the Bethe-Salpeter equation for an X-ray absorption spectrum (on r2SCAN's bands) gives rhombohedral Ba$_5$OS$_4$ (space group R-3m, #166) an O K-edge XANES first-peak cross section (BSE) of 1.72 Mb.

r2SCAN predicts that the (10-1) surface of Li7NbO6 (space group P1) has a specific surface energy of 0.8 J/m^2.

HSE06 with spin-orbit coupling, on the junction's k-mesh predicts that hexagonal GaTe (donors: 10, acceptors: 10, bias: 0.8) has a theoretical bandgap of the junction crystal including SOC of 0.76 eV.

r2SCAN+rVV10 gives a (121)-oriented surface of olivine-type Mg$_2$SnSe$_4$ a specific surface energy of 0.5 J/m^2.

r2SCAN+U+rVV10 gives orthorhombic YMoO$_3$ (space group Pnma, #62) (remark: without LO-TO splitting) a top zone-centre optical mode of 681 cm⁻¹.

r2SCAN with independent particles and HSE06's gap, where absorption reaches 1 per μm predicts that Ca2AlNbO6 (space group P21/c) (remark: by direct transitions alone, 0.18 eV above the indirect gap) has a threshold energy hν for an absorption coefficient of 1 per micron of 5.28 eV.

r2SCAN predicts that a (010)-oriented surface of orthorhombic Nb$_5$Al (space group Cmmm, #65) has a specific surface energy of 2.0 J/m^2.

r2SCAN+rVV10 predicts that orthorhombic Te$_2$SeO$_7$ (space group Pmn2$_1$, #31) has a magnetization M of 0.0 μB/atom.